Simulation summary

Al1 Cu1 Hg1 Se3 [Cm] by hybrid DFT (HSE06) => calculated band gap 0.91 eV
Hg1 Pb1 Sr1 [P6$_3$mc] by DFT (r2SCAN) => net magnetization 0.00 μB/atom
F6 Ga1 In2 Na1 [Fm$\bar{3}$m] by hybrid DFT (HSE06) => calculated band gap 4.02 eV
Be1 Pb2 Ti6 [P$\bar{6}$2m] by DFT (r2SCAN) => volume per atom 18.1 Å³ per atom
Ca1 Cs2 Te2 [Ibam] by r2SCAN+rVV10 => E$_f$ -1.49 eV atom⁻¹
Bi5 Ti1 Y3 [P6$_3$/mcm] by r2SCAN+rVV10 => E$_f$ -0.76 eV atom⁻¹
Li1 O3 Rb1 Ti1 [Cmcm] by DFT (r2SCAN) => average electron effective mass 2.13 m_0
TiReTc [P4/mmm] by DFT (r2SCAN) => volume per atom 14.8 Å³ per atom
B2 Co2 Gd1 Rh1 [Cmmm] by PBEsol, Reuss's bound at 300 K => PBEsol Reuss bulk modulus K$_R$ at 300 K 215.9 GPa
Bi1 I4 K1 O12 [P2$_1$2$_1$2] by r2SCAN+rVV10 => net magnetization 0.00 μB/atom
Ni3Zn2Si4 [P-3m1] by DFT (r2SCAN) => calculated band gap 0.00 eV
In2 Na1 Se4 Tl1 [I422] by r2SCAN+rVV10 (remark: without LO-TO splitting) => highest Γ-point phonon frequency 238 1/cm